We ran LAK on r²SCAN geometries on an O atom (neighbours Ga at 1.86 Å (which has 4 O), Zn at 2.03 Å (4 O), In at 2.14 Å (5 O), In at 2.38 Å (5 O); 2.5 Å from the defect) at interstitial H (charge -1; as H on metal; nearest metals In at 1.8 Å, In at 2.0 Å, In at 3.3 Å, Zn at 3.4 Å and Ga at 3.4 Å) in InGaZnO4 (amorphous, low density, 5.53 g/cm³) (remark: such values missed their lab check; a learned potential made the glass; usually not the lowest form at this charge) and found that its C_Q (e²qQ/h) of ¹⁷O is 3.61 MHz and its η (EFG) is 0.32.